First-principles data

1. orthorhombic niobium oxide phosphate(110) (Pna2₁, no. 33): r2SCAN meta-GGA surface energy 1.06 J/m2
2. hexagonal hafnium indium carbide (Hf₆In₃C₄) (P6̄m2, no. 187), (0001) surface plane: the study of adsorption in HSE06 (starting from r²SCAN's structures) adsorption energy of H by HSE06 0.33 eV
3. rhombohedral tricalcium divanadate(011̄2) (R3̄c, no. 167): r2SCAN meta-GGA (remark: perhaps lowered by a distortion) surface energy 1.05 J/m2
4. beta-KBiSe₂, neutral bismuth vacancy: r²SCAN+rVV10 change of the net moment by a vacancy 0.99 μB
5. Mg16PdTi15O48 (R3): r2SCAN meta-GGA shear modulus 92 GPa, Young's modulus 234 GPa
6. Y23Ir20 (P-3m1): DFT-LDA net magnetic moment 0.00 μB/atom
7. B2 MnNi: r2SCAN meta-GGA net magnetic moment 2.41 μB/atom
8. triclinic lithium calcium magnesium fluoride (LiCa₇Mg₁₆F₄₈) (P1, no. 1): r²SCAN0 formation energy -3.92 eV/atom